Computed values

Calculations on hexagonal RhGd₂Si₃ [#191] with DFT (r2SCAN) yield a magnetic moment of 1.2 μB per atom. With r2SCAN+rVV10, we obtain for Tl2PbS2 [R-3m] a magnetic moment of 0.0 μB per atom. With r2SCAN+rVV10, we obtain for CaPtSb [Pnma] a magnetic moment of 0.0 μB per atom. With DFT (r2SCAN), we obtain for orthorhombic Pd₅MnMg₂ [#55] a magnetic moment of 0.0 μB per atom. Calculations on orthorhombic MoSc [#51] with DFT (r2SCAN) yield a magnetic moment of 0.0 μB per atom. Calculations on monoclinic Nb₈Sn₇MnO₂₈ [#5] with r2SCANh (remark: the magnetic order is undecided) yield a magnetic moment of 0.1 μB per atom. With vdW-DF3-opt2, we obtain for Bi2OSe2 [P4/nmm] a magnetic moment of 0.0 μB per atom. With r2SCAN+rVV10, we obtain for MgCd2ZnS4 [I-42m] a magnetic moment of 0.0 μB per atom. With DFT (r2SCAN), we obtain for Ga4GeS4 [Pa-3] a magnetic moment of 0.0 μB per atom. Calculations on trigonal ScSiTe₃ [#162] with r2SCAN+rVV10 yield a magnetic moment of 0.0 μB per atom. With r2SCAN+rVV10, we obtain for orthorhombic Zn₃Cs₂S₄ [#72] a magnetic moment of 0.0 μB per atom. Calculations on Pa3Si [Pm-3m] with DFT (r2SCAN) yield a magnetic moment of 0.0 μB per atom.